cubic PbS(111) on hexagonal CdS(0001)A by r²SCAN+rVV10 => interfacial work of separation 0.627 J/m^2, minimum distance across the interface d_min 2.57 Å, potential step due to the interface dipole -0.460 eV
orthorhombic MgSiN2 (Pna21, no. 33) by r2SCAN => ΔHf -1.37 eV per atom
ML arsenene on a 1T-TaS2 electrode by r²SCAN+rVV10 => work of adhesion W_adh for rigid separation 0.266 J/m^2, interfacial separation d_int 3.32 Å, work function Φ of the contact 5.21 eV, vacuum level shift on adding the 2D layer -0.316 eV
tetragonal InTlCl2 (P4/mmm, no. 123) by HSE06 with spin-orbit coupling where it matters, averaged at 300 K => average effective mass of holes with the HSE06 hybrid functional 0.38 m₀